First-principles data

crystal & case & theory & shortest bond from adsorbate N to surface La [Å] & shortest bond from adsorbate Hf to surface O [Å] & largest change in Hf-N bond length on adsorption [Å] & largest change in C-N bond length on adsorption [Å] & largest change in C-H bond length on adsorption [Å] \\
\hline
Hf(NEtMe)4 adsorbed on bare hexagonal La2O3(0001) & coverage 0.83 per nm², intact & r²SCAN+rVV10 & 2.78 & 2.10 & 0.115 & 0.022 & -0.013 \\